Computed values

With rVV10, we obtain for ordered Ga2S1.5Te1.5 [C2/m, monoclinic] a formation energy per atom of -0.32 eV per atom.

With HSE06@PBE, we obtain for a nanosheet of ordered AlSe0.75S0.25 an electron affinity χ of 3.61 eV.